Ca3PBr3 (I4132) | r2SCAN+rVV10 | ratio of bulk modulus to shear modulus: 1.45 | longitudinal sound velocity: 4.12 km s⁻¹ | transverse speed of sound: 2.47 km s⁻¹ | average speed of sound: 2.73 km s⁻¹ | Debye temperature: 266 K | minimum lattice contribution to the thermal conductivity: 0.54 W/m-K
orthorhombic Ca2Pt2Al (No. 71) | r²SCAN (remark: metallic, and in good metals electrons carry most of the heat) | ratio of bulk modulus to shear modulus: 2.18 | longitudinal sound velocity: 4.21 km s⁻¹ | transverse speed of sound: 2.25 km s⁻¹ | average speed of sound: 2.51 km s⁻¹ | Debye temperature: 270 K | minimum lattice contribution to the thermal conductivity: 0.63 W/m-K
AuGaAl (P4/nmm) | r²SCAN (remark: metallic, and in good metals electrons carry most of the heat) | ratio of bulk modulus to shear modulus: 3.53 | longitudinal sound velocity: 3.96 km s⁻¹ | transverse speed of sound: 1.80 km s⁻¹ | average speed of sound: 2.03 km s⁻¹ | Debye temperature: 229 K | minimum lattice contribution to the thermal conductivity: 0.60 W/m-K
NbPd2Pt3 (P21/m) | r²SCAN (remark: metallic, and in good metals electrons carry most of the heat) | ratio of bulk modulus to shear modulus: 2.60 | longitudinal sound velocity: 4.78 km s⁻¹ | transverse speed of sound: 2.41 km s⁻¹ | average speed of sound: 2.70 km s⁻¹ | Debye temperature: 324 K | minimum lattice contribution to the thermal conductivity: 0.86 W/m-K
hexagonal YSc2Zn6 (No. 191) | r²SCAN (remark: metallic, and in good metals electrons carry most of the heat) | ratio of bulk modulus to shear modulus: 1.53 | longitudinal sound velocity: 5.09 km s⁻¹ | transverse speed of sound: 3.01 km s⁻¹ | average speed of sound: 3.33 km s⁻¹ | Debye temperature: 378 K | minimum lattice contribution to the thermal conductivity: 0.90 W/m-K
orthorhombic LuTe3 (lutetium tritelluride) (No. 63) | r2SCAN+rVV10 (remark: metallic, and in good metals electrons carry most of the heat) | ratio of bulk modulus to shear modulus: 1.94 | longitudinal sound velocity: 3.18 km s⁻¹ | transverse speed of sound: 1.76 km s⁻¹ | average speed of sound: 1.96 km s⁻¹ | Debye temperature: 190 K | minimum lattice contribution to the thermal conductivity: 0.39 W/m-K
monoclinic Ca2ZrSnN4 (No. 10) | r²SCAN | ratio of bulk modulus to shear modulus: 1.46 | longitudinal sound velocity: 7.58 km s⁻¹ | transverse speed of sound: 4.54 km s⁻¹ | average speed of sound: 5.02 km s⁻¹ | Debye temperature: 632 K | minimum lattice contribution to the thermal conductivity: 1.7 W/m-K
cubic SrOs4Sb12 (No. 204) | r²SCAN (remark: metallic, and in good metals electrons carry most of the heat) | ratio of bulk modulus to shear modulus: 2.04 | longitudinal sound velocity: 4.36 km s⁻¹ | transverse speed of sound: 2.37 km s⁻¹ | average speed of sound: 2.65 km s⁻¹ | Debye temperature: 272 K | minimum lattice contribution to the thermal conductivity: 0.60 W/m-K